First-principles data

crystal & space group & case & measured & theory & remark & result \\
\hline
Zn$_6$As$_3$Br$_2$Cl & I2$_1$2$_1$2$_1$ & - & - & r²SCAN+rVV10 & - & volume 23.9 Å³ per atom \\
ScCuSb & P-6m2 & - & - & r2SCAN meta-GGA & - & volume 19.8 Å³ per atom \\
RbAgZrSeS$_2$ & Cmcm & neutral Ag vacancy, silver-rich environment & - & r²SCAN+rVV10 & - & ΔE$_f$ 0.21 eV \\
Ga$_6$Al$_7$SbAs$_{14}$ & R3 & spin polarisation off & - & r²SCANh & - & ρ$_{calc}$ 4.51 g/cc \\
CaYZn$_4$ & Imm2 & - & - & r2SCAN meta-GGA & - & net magnetization 0.00 μB per atom \\
TiCoSi & F-43m & - & - & r2SCAN meta-GGA & - & net magnetization 0.33 μB per atom \\
BiScO$_3$ (bismuth scandate) & R3c & neutral O vacancy, oxygen-rich environment & - & r2SCAN meta-GGA & - & ΔE$_f$ 4.77 eV \\
CaNiBN & P4/nmm & - & - & r²SCAN+rVV10 & - & compression modulus 143 GPa \\
Mg$_2$Cd$_3$TeS$_4$ & I-4m2 & (100) face & - & r²SCAN+rVV10 & - & surface formation energy 0.57 J/m2 \\
Ir$_6$BeZnGa$_4$ & P4mm & - & - & r2SCAN meta-GGA & - & shear modulus 111 GPa; modulus of elasticity 291 GPa \\
HfTa$_3$ & Fm-3m & (331) face & - & r²SCAN+rVV10 & - & vacuum work function 4.10 eV \\
Tl2InCr2HfSe8 & C2/m & - & - & r2SCAN meta-GGA & - & highest magnetic moment on any atom 2.92 Bohr magnetons; magnetic polarization J 0.00 T; absolute DOS spin polarization at E$_F$ 0.00 %; energy of the lowest non-ferromagnetic order relative to the ferromagnetic state -6 meV per magnetic atom \\
LaCuGeN & P4/nmm & - & - & r2SCAN meta-GGA & - & compression modulus 120 GPa \\
SiBAsO$_6$ & P2$_1$2$_1$2$_1$ & (100) face, against: CdTe & - & band alignment (HSE06, as a correction to r²SCAN+rVV10) & - & E$_{CBM}$ − E$_{CBM}$(CdTe) for the most stable facet in HSE06 -0.09 eV; HSE06 hole injection barrier from CdTe at the lowest-energy surface 5.26 eV; lowest carrier injection barrier from CdTe calculated with the HSE06 hybrid functional -0.09 eV \\
CsCl-type MgTl & - & (221) face & - & r2SCAN meta-GGA & - & surface formation energy 0.48 J/m2 \\
La (lanthanum) & Fm-3m & - & La (P63/mmc): cohesive energy 103 kcal/mol; La (hcp, P63/mmc): density 6.17 g/cm³ & r²SCAN+rVV10 & - & ρ$_{calc}$ 6.24 g/cc; formation energy with respect to competing phases 66 meV atom⁻¹; E$_{coh}$ 4.16 eV per atom; density of states at the Fermi level 1.37 per eV per atom \\
Y$_3$MoO$_7$ & C222$_1$ & - & - & r²SCAN+U & - & ρ$_{calc}$ 5.48 g/cc; formation energy with respect to competing phases 4 meV atom⁻¹ \\
CsSi$_3$P$_2$ & Fdd2 & - & - & r²SCAN+rVV10 & - & calculated band-gap energy 0.73 eV \\
PtGe$_2$Te$_2$I$_4$ & P-3m1 & (0001) face & - & r²SCAN+rVV10 & - & surface formation energy 0.12 J/m2 \\
MnGe & P213 & - & - & r2SCAN meta-GGA & - & volume 14.4 Å³ per atom \\
Cs$_3$BiO & Cm & (130) face & - & r²SCAN+rVV10 & - & surface formation energy 0.28 J/m2 \\
Y$_6$Zr$_{21}$C$_{26}$ & Fm-3m & - & - & DFT (PBEsol) & - & enthalpy of formation -0.74 eV per atom \\
ScFeOs$_2$Al$_2$ & P-3m1 & (0001) face & - & r2SCAN meta-GGA & - & surface formation energy 2.16 J/m2 \\
Cu$_2$AuO$_3$ & P2/m & - & - & r2SCAN meta-GGA & - & volume 12.1 Å³ per atom \\
Al$_4$GeP$_3$ & P-4m2 & - & - & DFT (PBEsol) & - & net magnetization 0.00 μB per atom \\
Mg2Pt2SbTe & P-4m2 & - & - & r2SCAN meta-GGA & - & shear modulus 39 GPa; modulus of elasticity 104 GPa \\
Li$_5$CoN$_3$ & C222$_1$ & - & - & r2SCAN meta-GGA & - & volume 8.9 Å³ per atom \\
MgTi36SnSi16N18 & P-6m2 & - & - & r2SCAN meta-GGA & - & volume 12.4 Å³ per atom \\
Ce$_2$ZnZr$_5$N$_{10}$ & Cm & (001) face & - & r2SCAN meta-GGA & may be polar & surface formation energy 1.36 J/m2 \\
Sn$_4$B$_2$O$_{11}$ & P2/c & - & - & DD-r²SCANH with spin-orbit coupling & - & calculated band-gap energy 4.71 eV \\
Sc$_2$PbB$_3$ & P-6m2 & spin polarisation off & - & r²SCAN+rVV10 & - & enthalpy of formation -0.71 eV per atom \\
In2AlAs3 & Cmc21 & interstitial H & - & the study of a defect (r²SCAN+rVV10, against HSE06's band edges) & - & E$_{form}$ (mid-gap Fermi level, growth conditions favoring the defect) 1.81 eV \\